Computed values

At the HSE06 ΔSCF on r2SCAN geometries level, a Zn atom (neighbours O at 1.88, 1.97 and 2.10 Å; H at 1.64 Å; nearest metal Zn at 2.64 Å; 1.61 Å from the defect) at an O vacancy holding one H (charge +1; as H on metal; the missing O was bonded to 1 Ga and 3 Zn; nearest metals Zn at 1.6 Å, Ga at 2.3 Å, Zn at 2.5 Å, Ga at 3.0 Å and Zn at 3.2 Å) in amorphous indium gallium zinc oxide with an atomic ratio of In:Ga:Zn = 1:3:6 (remark: not checked against measurements; a learned potential made the glass; without the cell's charged background, about 0.2 eV higher per unit of positive charge) shows a Zn 2p chemical shift in binding energy, referenced to the average of all Zn sites in the defect-free film of 0.25 eV.
According to r2SCAN+rVV10, the reaction N-H* + VOCl3 → N-VOCl2* + HCl (first ligand exchange) on (0001) surface of β-Si₃N₄ covered by 6.0 NH₂ and 6.0 NH per nm² (1.50 nm² slab cell) has a d_V-N (new bond, final state) of 1.77 Å.
At the PBEsol on HSE06 geometries level, an O vacancy with added H (charge +3; 0.6 Å into the amorphous InGaZnO4 from the interface; nearest its centre are H at 0.0 Å, O at 1.0 Å and O at 2.0 Å) in a stack of atomistic model 2 of the all-amorphous SiO₂-on-InGaZnO₄ stack (remark: atoms' shifts narrowly missed their lab check; one small model of the interface; includes a wider rearrangement of the stack; atoms move off their sites; the passivant doesn't stay bonded at the defect) shows a defect-induced O 1s core-level binding energy shift (initial-state approximation, single atom at 2.7 Å from the defect centre, lower-valued of 2 groups there) of 0.93 eV, a defect-induced chemical shift of the oxygen 1s binding energy (initial state, one atom, higher-valued of 2 environments at 2.7 Å from the defect centre) of 1.00 eV, an initial-state Zn 2p binding energy shift due to the defect, for a single atom 2.9 Å from the defect centre of 0.97 eV, an initial-state O 1s binding energy shift due to the defect, for a single atom 3.0 Å from the defect centre of 0.75 eV, an initial-state In 3d binding energy shift due to the defect, for a single atom 3.1 Å from the defect centre of 0.63 eV and an initial-state O 1s binding energy shift due to the defect, for a single atom 3.1 Å from the defect centre of 1.47 eV.
At the PW6B95-D3(BJ)//ωB97X-D3(BJ) level, the formation of Ni(CH₂CHCH₂)(N(CH₃)₂) and SiH₃CH₂CHCH₂ from Ni(CH₂CHCH₂)₂ and SiH₃N(CH₃)₂ by gas-phase ligand exchange (remark: not checked against measurements) shows an enthalpy change at 298 K from the separated reactants to the singlet activated complex of step 1 of 2 of 117.1 kJ mol⁻¹.
At the rev-vdW-DF2 level, CH3 adsorbed on Si-terminated CoSi2(111) precovered with 3.4 (EtCp) per nm² (1.49 nm² cell) (remark: the layer has a lower arrangement that the search missed) shows a minimum adsorbate–surface C–Si distance of 1.92 Å and a d(C–H) in the adsorbate of 1.10 Å.
According to PBEsol, the band of the symmetric Mo-O stretch of O bonded to Ir and Mo (one mode per cell) at the reacting site before the step MoO2Cl* → MoO2* + Cl* (earlier: MoO2Cl2 dissociates at its bond to Cl) on bare iridium (111) substrate (lateral cell size 1.0 nm²) (remark: not checked against measurements) has an IR intensity per cell with the field normal to the surface of 0.7 km/mol.
According to PBEsol on r2SCAN+rVV10 geometries, a wurtzite-structured Al₀.₇₅Y₀.₂₅N(0001) thin film with zirconium-terminated ZrB₂(0001) top and bottom electrodes shorted together (film thickness: 8 cation planes, alloy order: zigzag minority-cation chains, electrodes: AlB₂-type ZrB₂ strained to the film, interfaces: abrupt, single domain) (remark: not checked against measurements; the electrode is strained by up to 5.6%; carriers spilled into the film in r2SCAN+rVV10, so barriers and fields reflect a pinned band edge, not the interface) has an out-of-plane electric field in the film (negative when opposite to the polarization) of 10.7 MV/cm.
At the PBEsol level, the band of the O-H stretch of weakly hydrogen-bonded OH bonded to Si (one mode per cell) at the reacting site after the step O-H* + Hf(MeCp)2Me(OMe) → O-Hf(MeCp)2Me* + MeOH on OH-terminated α-cristobalite SiO₂(101) with 4.9 single Si-OH groups per nm² (lateral cell size 1.6 nm²) (remark: such values missed their lab check in r2SCAN+rVV10; the product may have lower forms) shows a harmonic wavenumber of 3555 cm⁻¹.
At the r2SCAN on HSE06 geometries level, a Sc-for-Sn substitution in rutile SnO₂ (charge +1, spin 1, about C2v symmetry, nucleus: Sn with 6 O at 2.06 to 2.08 Å, 3.61 Å from the atom with the most spin, mean of 4 alike) shows a local spin population from Voronoi analysis of -0.001 electrons.
According to r2SCAN+rVV10, the band of the bend of OH bonded to two Zn (mixed with the W-F stretch of F bonded to W; the lower in wavenumber of 2 such; one mode per cell) at the reacting site before the step O-H* + O-WF5* → (O)2WF4* + HF (earlier: WF6 binds at O-H and loses F as HF) on amorphous InGaZnO₄ surface model (OH coverage = 6.9 nm⁻²) (lateral cell size 1.2 nm²) (remark: one small patch, and a learned potential made the glass) has a band composition (share of the assigned motion) of 42 %.
At the r²SCAN level, the complex formed by a Nb-for-Zr substitution and a Si-for-Zr substitution in monoclinic ZrO₂ (charge +1, C1 symmetry, local vibrational mode: the highest of 2, mainly a stretch of O-Si) (remark: its lab check passed, but had no case like this) shows a harmonic vibrational frequency shift on substituting ³⁰Si for the defect's ²⁸Si of -6.0 cm⁻¹ and a ¹⁶O → ¹⁸O isotope shift of the harmonic frequency for an O atom 1.64 Å from the defect Si atom of -37.1 cm⁻¹.
According to binary-encounter-Bethe (BEB) theory on G0W0 levels//ωB97X-D3(BJ), gaseous Si(OEt)4 (name: tetraethoxysilane (TEOS)) (remark: this method missed its lab check) has a maximum of the total ionization cross section σ_ion(E) for electron collisions of 33.1 Å².
At the r2SCAN+rVV10 level, the etch step *ZnF2 + *O + HF(g) + HF(g) → *ZnF2-F + *O-H + HF(g), where F is shared with Zn and Zn (HF splitting its H-F bond over ZnF2 and O, with a second HF as the proton's relay) on fluorinated wurtzite ZnO(0001) with 5.6 F per nm² in bridging sites (periodic slab with a lateral area of 1.08 nm²) (remark: not checked against measurements; a barrierless path may exist; a higher saddle may lie on the way; other bonds change too; the polar slab has an unscreened field; the product isn't quite the equation's; the saddle covers only a later part of the step; the saddle covers only part of the step) shows an E_a,rev (from adsorbed products) of 0.24 eV.
According to r²SCAN, an ordered substitutional alloy with Cr occupying 1/16 of the Cu sites in Cu in Fm-3m (Cu₁₅Cr (charge state 0, space group Im-3m)) has a mean lattice parameter ⟨a⟩ (host-cell basis) of 3.599 Å and a Cr magnetic moment of 3.22 μB.
According to r2SCAN+rVV10, the ligand transfer O* + PCl3 → O-PCl2* + Cl*, which hands Cl to a top Y atom (originally bonded to 5 O) on bare (111) facet of bixbyite-structured Y₂O₃ (lateral cell area of 1.94 nm²) has a difference in zero-point energy between the transition state and the adsorbed state (TS minus adsorbed) of -0.01 eV, a zero-point vibrational energy correction to the TS energy, with separated reactants as the zero of energy of 0.01 eV and a zero-point energy correction to the pre-reaction adsorption energy of 0.03 eV.
At the rev-vdW-DF2//r2SCAN+rVV10 level, a neutral Si atom on In's site in clean (110)-oriented InSb surface (1.80 nm² slab cell) (remark: r2SCAN+rVV10 missed its lab check) shows a surface segregation energy referenced to layer 6, negative if favored of -0.23 eV, a subsurface segregation energy from layer 6 to layer 2, negative if favored of -0.12 eV, a total-energy difference E_3rd layer − E_6th layer of -0.11 eV and a ΔE_seg (L6 → L4), <0 favourable of 0.00 eV.